First-principles data

| Crystal | Case | Functional | Remark | Formation energy at the electrode Fermi level, referenced to graphite and molecular O2 [eV] |
|---|---|---|---|---|
| C on O's site in a stack of monoclinic HfO2(010) between TiN(001) electrodes with 3.7 more O per nm² | 2.2 Å from the electrode's outer plane at interface 1, at a site bonded to 2 Hf + 1 Ti, 9.4×10¹³ per cm² | LAK | one site in one model; not checked against measurements | 6.80 |